Calculated properties

With ωB97X-D3(BJ), we obtain for the gas-phase protolysis Hf(OH)Cl3 + H2O → Hf(OH)2Cl2 + HCl a molar reaction entropy ΔrS at T = 298 K and p = 1 bar of 6.4 J/(mol K) and a change in zero-point energy on reaction of -8.7 kJ/mol.
With ωB97X-D3(BJ), we obtain for the gas-phase ligand exchange TiHBr3 + BH3 → TiH2Br2 + BH2Br a molar reaction entropy ΔrS at T = 298 K and p = 1 bar of 23.2 J/(mol K) and a change in zero-point energy on reaction of -2.6 kJ/mol.